Computed values

Cd3ZnCl8 (R-3m, No. 166) / r²SCAN+rVV10 / average Bader charge of Cd: 1.21 e / average Bader charge of Zn: 1.23 e / average Bader charge of Cl: -0.61 e
SrCo2(PO4)2·2H2O (C2/m, No. 12) / HSE06 / largest magnitude of the magnetisation integrated over one Co-centred atomic sphere: 2.65 μ_B
GaUCl5 (C2/c, No. 15) / r²SCAN+U shifted to the HSE06 gap / long-wavelength index of refraction: 1.81 / high-frequency dielectric constant: 3.28 / real refractive index (589 nm): 1.86 / long-wavelength Δn: 0.102 / birefringence Δn at 589 nm: 0.120 / Abbe no.: 19
MnPuF6 (Fm-3m, No. 225) / r²SCAN+U / Mn spin moment magnitude (with SOC): 4.16 μ_B / Pu spin moment magnitude (with SOC): 3.54 μ_B / net spin moment μS from a spin-orbit calculation: 8.85 μB per formula unit